Simulation summary

According to r²SCAN, RbNaCrO₄ (space group P3̄) has a bulk modulus of 27 GPa.
According to HSE, SrSiB₂O₆ (space group P1) has a theoretical least direct gap of 7.43 eV.
According to HSE, Cu₃BrCl₂ (space group P4₂/mmc) has a theoretical least direct gap of 2.54 eV.
At the r2SCAN+rVV10 level, NaLiMnSe₂ (space group P3m1) shows a formation energy of -1.21 eV/atom.